r²SCAN predicts that a Ga atom (bonded to 4 O; to 5 O without the defect; 3.78 Å from the defect) at an O vacancy holding one H (charge -1; as H on metal; the missing O was bonded to 1 Ga and 2 Zn; nearest metals Ga at 1.8 Å, Zn at 2.1 Å, In at 2.5 Å, Zn at 3.0 Å and Zn at 3.4 Å) in amorphous InGaZnO4 (remark: such values missed their lab check; a learned potential made the glass; metals trap two of the electrons, and in HSE06 such forms are almost never as stable as charge +1; includes a lasting rearrangement of the glass) has a ⁷¹Ga quadrupolar coupling constant C_Q of 16.8 MHz and a ηQ of 0.71.